DFT results

## Ru3Co2Ga5 [R-3m]
GGA-PBEsol results
formation energy: -0.32 eV/atom

## B3 Ca5 F1 O9 [Cm, No. 8]
r²SCAN results
formation energy: -3.26 eV/atom

## Au2 C1 Ta2 [R-3m, No. 166]
BEEF-vdW results
formation energy: -0.35 eV/atom

## Ce3Pt4Ge2Si2 [Immm]
HSE results
remark: doubtful: it includes the strain energy of another functional's geometry
formation energy: -1.40 eV/atom